Simulation summary

When tetragonal BaZnGaSi2 (space group I-4m2) is calculated with HSE, the D(E) averaged from about 0.2 eV below to about 0.2 eV above EF is 0.167 states/eV per atom.
We ran r²SCAN on Ca2Au2AsBi (space group P3m1) and found that its D(E) averaged from about 0.2 eV below to about 0.2 eV above EF is 0.085 states/eV per atom, its arithmetic mean of the Voigt and Reuss shear moduli is 23.91 GPa, its Young's modulus E in the Hill approximation is 61.95 GPa, its elastic stiffness coefficient c11 is 121.8 GPa, its elastic stiffness coefficient c12 is 76.00 GPa and its elastic stiffness coefficient c13 is 28.00 GPa.
When Ni2Ag3 (space group R-3m) is calculated with r²SCAN, the D(E) averaged from about 0.2 eV below to about 0.2 eV above EF is 0.769 states/eV per atom, the DOS spin polarization near EF is -58.13 % and the largest on-site spin moment is 0.537 μB.
We ran rVV10 on cubic HfIn3N4 (space group Pm-3m) and found that its D(E) averaged from about 0.2 eV below to about 0.2 eV above EF is 0.279 states/eV per atom.
We ran SCAN+rVV10 on hexagonal MgB2 (applied [1-100]–[11-20] shear of +1.5%) and found that its D(E) averaged from about 0.2 eV below to about 0.2 eV above EF is 0.219 states/eV per atom, its mean carrier speed at the Fermi energy is 8.655 10⁵ m/s, its energy difference ΔE with respect to the unstrained lattice is 1.355 meV per atom and its shear stress is 3.004 GPa.
When tetragonal HfCuAg (space group I4mm) is calculated with GGA-PBEsol, the D(E) averaged from about 0.2 eV below to about 0.2 eV above EF is 0.558 states/eV per atom, the mean carrier speed at the Fermi energy is 2.641 10⁵ m/s, the arithmetic mean of the Voigt and Reuss shear moduli is 31.00 GPa, the Young's modulus E in the Hill approximation is 86.76 GPa, the elastic stiffness coefficient c11 is 152.8 GPa and the elastic stiffness coefficient c12 is 149.9 GPa.
When hexagonal Hf2Se (space group P63/mmc) is calculated with LAK, the D(E) averaged from about 0.2 eV below to about 0.2 eV above EF is 0.347 states/eV per atom.
When hexagonal close-packed Ru (uniaxial strain ε = +3% along [0001]) is calculated with GGA-PBEsol, the D(E) averaged from about 0.2 eV below to about 0.2 eV above EF is 0.818 states/eV per atom, the mean carrier speed at the Fermi energy is 6.477 10⁵ m/s and the stress along the uniaxial loading direction (positive for tension) is 18.02 GPa.
We ran HSE on rhombohedral In2SbAlAs4 (space group R3m) and found that its D(E) averaged from about 0.2 eV below to about 0.2 eV above EF is 0.103 states/eV per atom.
We ran LDA on tetragonal BaHgAsH (space group P4/nmm) (-1.5% (001) biaxial strain, out-of-plane dimension fixed) and found that its D(E) averaged from about 0.2 eV below to about 0.2 eV above EF is 0.117 states/eV per atom, its energy difference ΔE with respect to the unstrained lattice is 4.061 meV per atom and its mean in-plane normal stress in the tension-positive convention is -2.009 GPa.
When tetragonal MoPt2Au (space group P4/mmm) (at the lattice parameters of MoPt2Cu) is calculated with HSE, the D(E) averaged from about 0.2 eV below to about 0.2 eV above EF is 0.364 states/eV per atom and the mean carrier speed at the Fermi energy is 6.906 10⁵ m/s.
When TaMoRu3Co3 (space group P4mm) is calculated with GGA-PBEsol, the D(E) averaged from about 0.2 eV below to about 0.2 eV above EF is 0.871 states/eV per atom, the arithmetic mean of the Voigt and Reuss shear moduli is 154.4 GPa, the Young's modulus E in the Hill approximation is 394.5 GPa, the elastic stiffness coefficient c11 is 435.2 GPa, the elastic stiffness coefficient c12 is 225.0 GPa and the elastic stiffness coefficient c13 is 226.8 GPa.